r²SCAN gives a 2D slab of GeSb2Se4 (+2% uniaxial strain in its plane, at right angles to a shortest lattice vector) (remark: doubtful) an electron affinity χ of 4.82 eV.
PBE+D3(BJ) predicts that a 2D slab of BiSbN2F2 has an electron affinity χ of 4.42 eV.
GGA-PBEsol predicts that a 2D slab of ordered PbS0.5Se0.5 (+2% uniaxial strain in its plane, at right angles to a shortest lattice vector) (remark: doubtful) has an electron affinity χ of 3.21 eV.
rSCAN predicts that a sheet of AlSb has an electron affinity χ of 4.01 eV.
PBE+D3(BJ)+U gives a sheet of MgSn5O6 (remark: doubtful) an electron affinity χ of 2.25 eV.
GGA-PBE predicts that a sheet of BiSbS3 has an electron affinity χ of 5.18 eV.
GGA-PBE predicts that a 2D slab of WSeTe (+1% biaxial strain in its plane) (remark: doubtful) has an electron affinity χ of 4.21 eV.
LDA gives a sheet of Nb2MoWS8 (-0.5% biaxial strain in its plane) an electron affinity χ of 6.11 eV.
GGA-PBEsol predicts that a 2D slab of ordered In0.5Ga0.5S0.5Se0.5 (+3% biaxial strain in its plane) (remark: doubtful) has an electron affinity χ of 4.75 eV.
r²SCAN gives a 2D slab of TiSnS4 an electron affinity χ of 6.35 eV.
GGA-PBE gives a 2D slab of Sc2Se2Te (-1.5% biaxial strain in its plane) (remark: doubtful) an electron affinity χ of 4.96 eV.
LDA predicts that a 2D slab of FeCl3 (remark: not the ground state) has an electron affinity χ of 7.04 eV.
GGA-PBEsol predicts that a 2D slab of MgP2SnS6 has an electron affinity χ of 3.89 eV.
GGA-PBE gives a 2D slab of ordered SiAs0.5P0.5 (remark: doubtful) an electron affinity χ of 3.86 eV.
HSE06 predicts that a sheet of ZrSeTe (remark: doubtful) has an electron affinity χ of 5.13 eV.
LAK gives a sheet of WMoO6 (remark: doubtful) an electron affinity χ of 7.79 eV.
HSEsol predicts that a 2D slab of PtTe2 has an electron affinity χ of 4.13 eV.
HSE06@PBE gives a 2D slab of Bi5SbSeTe8 (+1% biaxial strain in its plane) an electron affinity χ of 4.51 eV.
rSCAN gives a 2D slab of ordered W0.5Mo0.5S2 an electron affinity χ of 4.12 eV.
HSE06 gives a 2D slab of SnZnSSe (+2% uniaxial strain in its plane, at right angles to a shortest lattice vector) (remark: doubtful) an electron affinity χ of 4.52 eV.
GGA-PBE gives a 2D slab of ordered GeAs0.5P0.5 (+3% biaxial strain in its plane) (remark: doubtful) an electron affinity χ of 4.13 eV.
PBE+SOC predicts that a sheet of Ga2SeS (+3% biaxial strain in its plane) has an electron affinity χ of 4.44 eV.
r²SCAN predicts that a sheet of HfNBr has an electron affinity χ of 3.93 eV.
GGA-PBE predicts that a 2D slab of ordered In0.5Ga0.5Se (remark: doubtful) has an electron affinity χ of 4.57 eV.
GGA-PBEsol predicts that a 2D slab of ZrS2 (+2.4% uniaxial strain in its plane, at right angles to a shortest lattice vector) has an electron affinity χ of 5.31 eV.
HSE06@PBE predicts that a sheet of ZrPtS2Se2 (+1.5% biaxial strain in its plane) (remark: doubtful) has an electron affinity χ of 4.66 eV.
PBE0@PBE gives a 2D slab of ordered InTe0.5Se0.375S0.125 (+0.75% biaxial strain in its plane) (remark: doubtful) an electron affinity χ of 3.64 eV.
HSE06 gives a 2D slab of CdI2 (+1.5% biaxial strain in its plane) an electron affinity χ of 3.48 eV.
HSE06 predicts that a 2D slab of WSe2 has an electron affinity χ of 3.26 eV.
PBE+rVV10L gives a 2D slab of TiSe2 (on the lattice of TiS2) an electron affinity χ of 5.53 eV.
LDA predicts that a 2D slab of PbO has an electron affinity χ of 2.07 eV.
HSE06@PBE gives a sheet of PtS2 an electron affinity χ of 4.41 eV.